Task: estimate the PBEsol on r²SCAN+rVV10 geometries result for Y in place of Hf at the head-to-tail 90° domain wall on (011) in polar orthorhombic (Pca21) Hf0.5Zr0.5O2 (a twin that exchanges b and c, by the operation (a,c,b), cations ordered in planes that alternate along a, charge -1, defect at (0, 0, 0) of the non-polar parent's cell, one defect per 75 Å² of wall, wall moving with oxygen staying in its cation tetrahedron) (remark: not checked against measurements).
Answer: total barrier to moving the same area of domain wall with no defect present 0.068 eV

Task: estimate the HSE06 on r²SCAN+rVV10 geometries result for a proton bound to O at the head-to-tail 90° domain wall on (011) in polar orthorhombic (Pca21) HfO2 (a twin that exchanges b and c, by the operation (a,c,b), charge +1, defect at (0.25, 0.75, 0.75) of the non-polar parent's cell, 3-fold O site, one defect per 74 Å² of wall, wall moving with oxygen staying in its cation tetrahedron) (remark: not checked against measurements).
Answer: total barrier to moving the same area of domain wall with no defect present 0.060 eV

Task: estimate the r²SCAN+rVV10 result for an Al_Hf–V_O pair at the 180° domain wall lying in the (010) plane of the polar o-phase (Pca2₁) of Hf0.5Zr0.5O2 (X2^- mode changes sign across the DW, polar layers unshifted (locally Pbca), [001] layered cation ordering, q = +1, pair at (0, 0, 0) and (0.25, -0.25, 0.25) in the nonpolar reference cell, O_3c site, 1 pair/53 Å² of DW, DW motion by O shifts across the cation plane) (remark: not checked against measurements).
Answer: total barrier to moving the same area of domain wall with no defect present 0.743 eV

Task: estimate the PBEsol on r²SCAN+rVV10 geometries result for a nitrogen vacancy point defect sitting on the 180° wall between polar domains, wall plane (10-10), in AlN with the wurtzite (B4) structure (zigzag IDB*, +4% biaxial strain perpendicular to c, q = +1, 94 Å² of wall per defect, moving wall constrained to stay flat) (remark: not checked against measurements).
Answer: total barrier to moving the same area of domain wall with no defect present 1.765 eV

Task: estimate the LDA on r²SCAN+rVV10 geometries result for an Y_Zr–V_O pair at the 180° domain wall lying in the (100) plane of the polar o-phase (Pca2₁) of ZrO2 (tetragonal mode preserved across the wall, polar layers in registry, charge state +1, defect pair at (0, 0, 0) and (0.25, -0.25, 0.25) in the nonpolar parent cell, 3-fold coordinated O site, one pair per 51 Å² of wall, wall motion with O remaining inside its cation tetrahedron) (remark: not checked against measurements; depends on the cell's width).
Answer: total barrier to moving the same area of domain wall with no defect present 0.186 eV

Task: estimate the r²SCAN+rVV10 result for an La_Hf–V_O pair at the 180° domain wall lying in the (100) plane of the polar o-phase (Pca2₁) of Hf0.5Zr0.5O2 (with the tetragonal pattern reversed and the polar layers in register, cations ordered in planes that alternate along c, charge +1, defect at (0, 0, 0) and (0.25, -0.25, 0.25) of the non-polar parent's cell, 3-fold O site, one defect per 51 Å² of wall, wall moving with oxygen crossing the cation plane) (remark: not checked against measurements).
Answer: total barrier to moving the same area of domain wall with no defect present 0.112 eV

Q: What does r²SCAN on r²SCAN+rVV10 geometries give for a vacancy of Pb paired with a vacancy of O at the 180° domain wall on (100) in tetragonal PbTiO3 (a and b fixed to the SrTiO3 lattice, charge state 0, defect pair at (0, 0, 0) and (-0.5, -0.5, 0) in the nonpolar parent cell, wall area 65 Å² per pair, wall kept planar during motion) (remark: not checked against measurements)?
A: The total barrier to moving the same area of domain wall with no defect present is 0.331 eV.

Task: estimate the LDA on r²SCAN+rVV10 geometries result for substitutional O on the N site at the 180° domain wall lying in the (21-30) plane of wurtzite AlN (IDB* wall with kinks 2½ cells apart that move as it steps, under +4% biaxial strain transverse to the polar axis, one defect of charge +1 per 83 Å² of wall) (remark: not checked against measurements).
Answer: total barrier to moving the same area of domain wall with no defect present 0.598 eV